{"compound": "Hf4TiS4Se6", "space_group": "P3m1", "method": "PET-OMAD-S (machine-learned potential)", "remark": "doubtful: it includes the strain energy of another functional's geometry", "heat of formation [eV per atom]": -1.39}